DD-RSH-CAM gives a Gd-on-Al substitution in aluminium nitride (AlN) a Gd–N nearest-neighbour bond length for charge +1 of 2.17 Å, a displacement of Gd from the lattice site in charge state +1 of 0.15 Å, a Gd–N nearest-neighbour bond length for charge 0 of 2.19 Å and a displacement of Gd from the lattice site in charge state 0 of 0.05 Å.